Simulation summary

Task: estimate the HSE06 result for a substitutional Zn impurity adjacent to interstitial Fe in diamond cubic silicon (charge -1, spin 3/2, about C3v symmetry, nucleus: Si with 4 Si at 2.34 to 2.37 Å, 4.44 Å from the atom with the most spin, mean of 6 alike) (remark: the isotropic part lacks core polarization).
Answer: smallest-magnitude principal value of the ²⁹Si hyperfine tensor -2.48 MHz, median-magnitude eigenvalue of A(²⁹Si) -2.73 MHz and largest-magnitude principal value of the ²⁹Si hyperfine tensor -3.52 MHz